[PBEsol] Co4Fe3Ni in P-4m2, at 6 GPa: change in volume = -2.614 %
[DD-RSH-CAM] Cs₂TaOI₅ in No. 107: calculated band gap = 2.99 eV
[MACE-MPA-0 (machine-learned potential)] TiBi₂AlO₆ in No. 146: elastic constant C44 = 40.05 GPa, Poisson's ratio (Hill average) = 0.334, longitudinal speed of sound in a polycrystal = 4.590 km/s, transverse speed of sound in a polycrystal = 2.292 km/s, elastic Debye temperature = 333.9 K
[HSE06] Cu4ZnHgGe2S2Se6 in Cm, -1.5% biaxial strain in the (001) plane: calculated band gap = 0.87 eV
[PET-MAD-S 1.6 (machine-learned potential)] HfTiSe₂Te₂ in No. 12 (remark: doubtful: it includes the strain energy of another functional's geometry): energy of formation = -1.16 eV/atom
[PBEsol] MgCo₂Sn in No. 123: density of states within about 0.2 eV of the Fermi level = 0.556 states/eV per atom, mean Fermi velocity = 2.282 10⁵ m/s, shear modulus (Hill average) = 75.44 GPa, Young's modulus (Hill average) = 192.6 GPa, elastic constant C11 = 253.0 GPa, elastic constant C12 = 59.11 GPa
[PBEsol] Ta₃W₁₃ in No. 38, at a pressure of 7.5 GPa: volume = 15.6 Å³/atom
[HSE06] CsBi₄Te₆ (cesium bismuth telluride) in No. 12, under biaxial strain of +2% in the (100) plane: mean electron mass = 0.37 m_e